additional H adatom on Rh(111) already carrying 6.0 H atoms/nm², cell cross-section 1.01 nm^2
functional: r2SCAN+rVV10//rev-vdW-DF2
remark: the same calculation in rev-vdW-DF2 missed its lab check on clean surfaces; the slab's lower magnetic state isn't used
E_form (ref. H2(g)): -0.60 eV
ΔE_ads relative to the clean surface (positive = weaker adsorption): 0.03 eV

CF3CO adsorbed on Ru(0001)
functional: optB88-vdW//rev-vdW-DF2
remark: the same calculation in rev-vdW-DF2 missed its lab check
formation energy relative to H2O(g), CH4(g), HF(g) and H2(g): 3.35 eV

adsorbed CH2C(CH2)NC on Ni/Si-terminated NiSi(111)
functional: rev-vdW-DF2
remark: this method missed its lab check
formation energy referenced to gas-phase CH4, NH3 and H2: 4.68 eV

SiHI adsorbed on Si-terminated IrSi(011) (axes b < a < c)
functional: rev-vdW-DF2
remark: this method missed its lab check
formation energy referenced to gas-phase SiH4, HI and H2: -2.48 eV

N(CH3)2 on Al-terminated θ-CuAl2(001)
functional: r2SCAN+rVV10//rev-vdW-DF2
remark: the same calculation in rev-vdW-DF2 missed its lab check
formation energy referenced to gas-phase CH4, NH3 and H2: 0.89 eV

O vacancy that has trapped two H in amorphous In–Ga–Zn oxide of composition In:Ga:Zn = 5:1:6, average over sites, Fermi energy at the conduction band bottom, with respect to ½O2 and ½H2
functional: r²SCAN
remark: a learned potential made the glass; not checked against measurements; some of its traps are shallow in r2SCAN, and may ionise in a larger cell
E_form, charge state 0: 3.51 eV

oxygen interstitial (O_i) in a-InGaZnO4 quenched at a rate of 270 K/ps, at a site where it rests at charge 0 as a peroxide ion, with O bonded to Zn at 2.02 Å, Ga at 2.06 Å, and O bonded to Ga at 1.98 Å, Zn at 2.03 Å, Fermi level at the conduction band minimum, against ½O2
functional: HSE
remark: a learned potential made the glass; not checked against measurements, and a related check on crystals missed; a single hole may be bound too weakly; one site in one model; includes a lasting rearrangement of the glass
E_form, charge state -1: -0.55 eV

single water molecule incorporated molecularly or as two hydroxyl groups in amorphous indium gallium zinc oxide (In:Ga:Zn = 3:1:2), at a site beside a void where it rests at charge 0 as two hydroxyls, with O bonded to Zn at 2.05 Å, In at 2.23 Å, In at 2.36 Å, and O bonded to In at 2.07 Å, In at 2.15 Å, Fermi level at the conduction band minimum, against water vapour
functional: r²SCAN
remark: a learned potential made the glass; not checked against measurements, and a related check on crystals missed; without dispersion; one site in one model
E_form, charge state 0: -0.80 eV

MoO(OH) on Mo(110)
functional: rev-vdW-DF2
remark: this method missed its lab check
ΔEf (vs. Mo(s), H2O(g), H2(g)): -1.83 eV

Ta((CH3)3CN)(HN(CH3)2)(NH2) adsorbed on N-terminated ε-TaN(10-11)
functional: rev-vdW-DF2
remark: this method missed its lab check
formation energy w.r.t. Ta(s) + CH4(g) + NH3(g) + H2(g): 0.18 eV

V_O in amorphous In-Zn-O (In:Zn = 1:2 at. ratio), averaged over sites, EF = CBM, ½O2 reference
functional: DD-PBE0
remark: a learned potential made the glass; not checked against measurements
E_form, charge state +2: 3.28 eV

O-site N in amorphous In-Zn mixed oxide ([In]:[Zn] = 1:5), for EF at the conduction band minimum and ½N2 and ½O2 reservoirs, at the oxygen site formerly bound to zinc at 2.08 and 2.08 Å and indium at 2.20 and 2.31 Å
functional: HSE
remark: a learned potential made the glass; not checked against measurements, and a related check on crystals missed; one site in one model
E_form, charge state +1: 5.28 eV
E_form, charge state -1: 3.83 eV

single Cl-for-O substitution in an amorphous oxide with cation composition In:Ga:Zn = 2:3:1, fourfold oxygen site, bonds before substitution 1.88 and 2.02 Å to Ga, 2.12 Å to Zn and 2.22 Å to In, εF at the CBM, ½Cl2 and ½O2 as references
functional: DD-PBE0
remark: a learned potential made the glass; not checked against measurements; one site in one model
E_form, charge state +1: 3.05 eV
E_form, charge state -1: 3.40 eV

Ni(tmeda)(CH3)Cl adsorbed on Al/Ni-terminated NiAl(110), tmeda: tetramethylethylenediamine
functional: optB88-vdW//rev-vdW-DF2
remark: the same calculation in rev-vdW-DF2 missed its lab check; a bond is so stretched that an adsorbate may be little more than its pieces
formation energy relative to Ni(s), CH4(g), NH3(g), HCl(g) and H2(g): 4.76 eV

single F-for-O substitution in an amorphous oxide with cation composition In:Ga:Zn = 1:3:6, O site with Ga–O = 1.82 Å and Zn–O = 1.87, 1.94 Å before defect formation, EF = E_CBM, chemical potentials from ½F2 and ½O2
functional: HISS
remark: a learned potential made the glass; not checked against measurements; one site in one model
E_form, charge state +1: -0.09 eV
E_form, charge state -1: 0.69 eV

O-site F in amorphous In-Ga mixed oxide ([In]:[Ga] = 3:1), where the host O had bonds of 1.91 Å to Ga and 2.20, 2.21 and 2.33 Å to In, Fermi level at the bottom of the conduction band, with respect to 1/2 F2 and 1/2 O2
functional: r²SCAN
remark: a learned potential made the glass; not checked against measurements; one site in one model; in a larger cell the conduction band may take its electrons
E_form, charge state -1: 0.93 eV